Calculated properties

Formula; System; Functional; Remark; Conduction valley energy at k = 0.33·Z (from Γ) relative to the CBM in the undoped host [eV]; Doped-minus-undoped energy of the conduction valley at 0.33 of the way from Γ to Z relative to the conduction band edge [eV]
Si3Ge:Bi (P-4m2, [Bi] = 1.9×10²⁰ cm⁻³, 1.56% of Ge sites); neutral dopants arranged periodically in an ordered alloy, fixed undoped r2SCAN cell, without spin-orbit interaction; TASK on r2SCAN geometries; not checked against measurements; 0.254; 0.029